Simulation summary

Crystal & Case & Functional & Remark & Result \\
\hline
hydroxylated monoclinic HfO₂(1̄11), with 2.3 terminal OH and 2.3 bridging OH per nm² & reaction O-H* + InCp → O-In* + CpH (first ligand exchange), lateral cell size 1.31 nm² & transition-state theory on r2SCAN+rVV10 & this method missed its lab check on barriers; other bonds change too & log10 of the rate of crossing the barrier in s⁻¹ (from the gas at 1 Torr, per free site, 100 °C) 4.1; log10 of the rate of crossing the barrier in s⁻¹ (from the gas at 1 Torr, per free site, 200 °C) 3.6; log10 of the rate of crossing the barrier in s⁻¹ (from the gas at 1 Torr, per free site, 300 °C) 3.3; log10 of the rate of crossing the barrier in s⁻¹ (from the gas at 1 Torr, per free site, 400 °C) 3.2; log10 of the rate constant of crossing the barrier in s⁻¹ (from the adsorbed state, 100 °C) 4.8; log10 of the rate constant of crossing the barrier in s⁻¹ (from the adsorbed state, 200 °C) 6.7 \\
GaAs(110) clean surface & reaction H2Se(g) → SeH* + H* (dissociative adsorption; SeH goes to the Ga atom and H to the As atom) at two bonded surface atoms (bare Ga and bare As), lateral cell area of 1.35 nm² & transition-state theory on HSE06-D3(BJ)//r2SCAN+rVV10 & r2SCAN+rVV10 missed its lab check on barriers & log10 of the rate of crossing the barrier in s⁻¹ (from the gas at 1 Torr, per free site, 400 °C) 3.5; log10 of the rate of crossing the barrier in s⁻¹ (from the gas at 1 Torr, per free site, 550 °C) 3.3; log10 of the rate of crossing the barrier in s⁻¹ (from the gas at 1 Torr, per free site, 700 °C) 3.2; log10 of the rate constant of crossing the barrier in s⁻¹ (from the adsorbed state, 400 °C) 7.0; log10 of the rate constant of crossing the barrier in s⁻¹ (from the adsorbed state, 550 °C) 8.1; log10 of the rate constant of crossing the barrier in s⁻¹ (from the adsorbed state, 700 °C) 8.9 \\
Ge(111) whose top-layer Ge atoms each carry one H & etch step Br2(g) → Br (on a further Ge) + Br (on the site's own Ge), with the surface's Ge-Ge and Ge-Ge (the named bond) parted (the first reaction of Br2 near the Ge-Ge back bond of (*Ge)2GeBr2; once the site has reacted with 1 HBr), A = 1.25 nm² per surface cell & transition-state theory on RPBE//r2SCAN+rVV10 & r2SCAN+rVV10 missed its lab check on barriers; a lower path may exist; another bond may react more easily & log10 of the rate of crossing the barrier in s⁻¹ (from the gas at 1 Torr, per free site, 25 °C) -12.6; log10 of the rate of crossing the barrier in s⁻¹ (from the gas at 1 Torr, per free site, 250 °C) -6.1; log10 of the rate of crossing the barrier in s⁻¹ (from the gas at 1 Torr, per free site, 600 °C) -2.6 \\
amorphous Al2O3 with 7.2 F per nm² & ligand transfer F* + Zn(CH3)2 → CH3* + ZnF(CH3), which hands CH3 to a top Al atom (originally bonded to 2 O and 2 F), 1.11 nm² cell & transition-state theory on RPBE//r2SCAN+rVV10 & r2SCAN+rVV10 missed its lab check on barriers; one patch of a glass that a learned potential made; the surface is metastable, as it has a lower form & log10 of the rate of crossing the barrier in s⁻¹ (from the gas at 1 Torr, per free site, 150 °C) -8.1; log10 of the rate of crossing the barrier in s⁻¹ (from the gas at 1 Torr, per free site, 250 °C) -6.3; log10 of the rate of crossing the barrier in s⁻¹ (from the gas at 1 Torr, per free site, 350 °C) -5.1 \\
β-Si₃N₄(0001) terminated with 6.0 NH₂ and 6.0 NH groups per nm² & reaction N-Ta(NH2)(NMe2)3* + NH3 → N-Ta(NH2)2(NMe2)2* + HNMe2 (co-reactant's ligand exchange; following N-H* + Ta(NMe2)5 → N-Ta(NMe2)4* + HNMe2 and then N-Ta(NMe2)4* + NH3 → N-Ta(NH2)(NMe2)3* + HNMe2; the grafted Ta is bonded to one NH of the surface), lateral cell size 1.50 nm² & transition-state theory on RPBE//r2SCAN+rVV10 & r2SCAN+rVV10 missed its lab check on barriers & log10 of the rate of crossing the barrier in s⁻¹ (from the gas at 1 Torr, per free site, 100 °C) -13.6; log10 of the rate of crossing the barrier in s⁻¹ (from the gas at 1 Torr, per free site, 200 °C) -10.4; log10 of the rate of crossing the barrier in s⁻¹ (from the gas at 1 Torr, per free site, 300 °C) -8.2; log10 of the rate of crossing the barrier in s⁻¹ (from the gas at 1 Torr, per free site, 400 °C) -6.7 \\
Ge(001)-(2×1) with all other surface sites capped by H & reaction SiH3Cl(g) → SiH3* + Cl* (dissociative adsorption; SiH3 goes to the Ge atom and Cl to the Sn atom) at neighbouring atoms of two dimers in one row (bare Ge and bare Sn), lateral cell area of 2.56 nm² & transition-state theory on HSE06-D3(BJ)//r2SCAN+rVV10 with a ωB97M-V cluster correction & r2SCAN+rVV10 missed its lab check on barriers & log10 of the rate of crossing the barrier in s⁻¹ (from the gas at 1 Torr, per free site, 300 °C) 1.0; log10 of the rate of crossing the barrier in s⁻¹ (from the gas at 1 Torr, per free site, 400 °C) 1.2; log10 of the rate of crossing the barrier in s⁻¹ (from the gas at 1 Torr, per free site, 500 °C) 1.3; log10 of the rate constant of crossing the barrier in s⁻¹ (from the adsorbed state, 300 °C) 6.7; log10 of the rate constant of crossing the barrier in s⁻¹ (from the adsorbed state, 400 °C) 7.5; log10 of the rate constant of crossing the barrier in s⁻¹ (from the adsorbed state, 500 °C) 8.0 \\
otherwise clean InSb(110) surface & reaction H2(g) + Cl* → H* + HCl(g) (exchange with a surface group; the molecule's H atom bonds to the surface group's Cl atom, and the rest of the molecule stays on the surface) at a surface In atom, with an H-terminated Sb neighbour, 1.80 nm² supercell & transition-state theory on r2SCAN+rVV10 & not checked against measurements; the products lie above the transition state & log10 of the rate of crossing the barrier in s⁻¹ (from the gas at 1 Torr, per free site, 300 °C) -4.4; log10 of the rate of crossing the barrier in s⁻¹ (from the gas at 1 Torr, per free site, 400 °C) -3.2; log10 of the rate of crossing the barrier in s⁻¹ (from the gas at 1 Torr, per free site, 500 °C) -2.3 \\
SiO₂(101) (α-cristobalite, 4.9 single silanols/nm²) & reaction O-Al(iBu)2* + H → O-Al(iBu)* + isobutane (ligand's removal by a hydrogen atom; following O-H* + Al(iBu)3 → O-Al(iBu)2* + isobutane; the grafted Al is bonded to one O and one OH of the surface), lateral cell size 1.63 nm² & transition-state theory on RPBE//r2SCAN+rVV10 & not checked against measurements; a lower path may exist & log10 of the rate of crossing the barrier in s⁻¹ (from the gas at 1 Torr, per free site, 100 °C) -4.7; log10 of the rate of crossing the barrier in s⁻¹ (from the gas at 1 Torr, per free site, 200 °C) -2.7; log10 of the rate of crossing the barrier in s⁻¹ (from the gas at 1 Torr, per free site, 300 °C) -1.5; log10 of the rate of crossing the barrier in s⁻¹ (from the gas at 1 Torr, per free site, 400 °C) -0.6 \\
(100) silicon with a 2×1 dimer reconstruction and every dimer atom singly F-terminated & etch step CF3(g) → CF3 (on the site's neighbour Si), with none of the surface's bonds parted (the first reaction of CF3• near the Si-Si back bond of (*Si)2(*SiF)SiF), 1.18 nm² slab model & transition-state theory on HSE06-D3(BJ)//r2SCAN+rVV10 & this method missed its lab check on barriers; another bond may react more easily; semilocal DFT tends to lower or remove radicals' barriers & log10 of the rate of crossing the barrier in s⁻¹ (from the gas at 1 Torr, per free site, 25 °C) -4.8; log10 of the rate of crossing the barrier in s⁻¹ (from the gas at 1 Torr, per free site, 250 °C) -2.2; log10 of the rate of crossing the barrier in s⁻¹ (from the gas at 1 Torr, per free site, 600 °C) -0.6; log10 of the rate constant of crossing the barrier in s⁻¹ (from the adsorbed state, 25 °C) 3.7; log10 of the rate constant of crossing the barrier in s⁻¹ (from the adsorbed state, 250 °C) 7.1 \\
adsorbate-free wurtzite-type ZnO(101̄0) & etch step NF3(g) → F (on 1 Zn) + F (on 2 Zn) + NF (on 1 O), with the surface's Zn-O formed, and Zn-O parted (NF3 breaking its N-F bond), 1.34 nm² slab model & transition-state theory on HSE06-D3(BJ)//r2SCAN+rVV10 & not checked against measurements; a lower path may exist & log10 of the rate of crossing the barrier in s⁻¹ (from the gas at 1 Torr, per free site, 25 °C) -6.4; log10 of the rate of crossing the barrier in s⁻¹ (from the gas at 1 Torr, per free site, 250 °C) -2.8; log10 of the rate of crossing the barrier in s⁻¹ (from the gas at 1 Torr, per free site, 600 °C) -0.7; log10 of the rate constant of crossing the barrier in s⁻¹ (from the adsorbed state, 25 °C) 0.3; log10 of the rate constant of crossing the barrier in s⁻¹ (from the adsorbed state, 250 °C) 5.5; log10 of the rate constant of crossing the barrier in s⁻¹ (from the adsorbed state, 600 °C) 8.3 \\